Crystal	Symmetry	System	Functional	Remark	Result
rhombohedral K2Sn2O3	-	-	DFT (r2SCAN)	-	bulk modulus B 33 GPa
LiYS2	#122	-	DFT (r2SCAN)	-	ρ_calc 2.60 g cm⁻³; E_coh per atom 4.79 eV atom⁻¹
TiCoZnSb2	Aem2	-	r2SCAN+rVV10	-	magnetic moment per atom 0.00 μB per atom
LuTaRu4Sn2 (001)	#123	-	DFT (r2SCAN)	-	E_surf 1.96 J m-2
CaCo3Cu5	#156	-	DFT (r2SCAN)	-	ΔE_f -0.04 eV atom⁻¹
Ba3Sb2 (tribarium diantimonide)	#62	-	DFT (r2SCAN)	-	electronic dielectric permittivity ε_el (r2SCAN meta-GGA) 9.00
I-copper tungsten sulfide	-	-	r2SCAN+rVV10	-	computed minimum vertical gap between the valence and conduction bands 1.94 eV
GeW2O7	#2	-	r2SCAN+U+rVV10	-	ρ_calc 8.56 g cm⁻³; energy relative to competing phases 45 meV per atom
In2GaTe4Br	#5	-	hybrid DFT (HSE06)	-	computed energy gap 1.72 eV
C4H2O2N4Se9	#5	-	G0W0 with the Bethe-Salpeter equation (from r2SCAN)	estimated for the indirect exciton, with the direct one at 2.71 eV	computed optical bandgap at the G0W0/BSE level 2.44 eV
LuYMgSnO6	#146	-	an optimally tuned hybrid (PBE-based)	-	tuned short-range Fock exchange fraction α 27.7 %; Wannier function spread (tuning orbital) 1.09 Å²
Sr2AlS3	#3	-	DFT (r2SCAN)	-	ρ_calc 3.12 g cm⁻³; energy relative to competing phases 111 meV per atom; E_coh per atom 4.59 eV atom⁻¹
Ni3PtO5	#6	-	r2SCAN+U	-	magnetic moment per atom 0.00 μB per atom
Na2Mg(SO3)2·2H2O	P-1	-	hybrid DFT (HSE06)	-	computed minimum vertical gap between the valence and conduction bands 6.66 eV
CdGa6GeAs8	#216	start: HSE06	G0W0 from HSE06 with spin-orbit coupling	-	G0W0 class margin 0.30 eV; signed inversion gap at the G0W0 level (negative when bands are inverted) -0.30 eV; lasting inversion energy from one-shot GW -0.30 eV
WAsO4	#2	-	r2SCAN+rVV10	-	computed energy gap 0.00 eV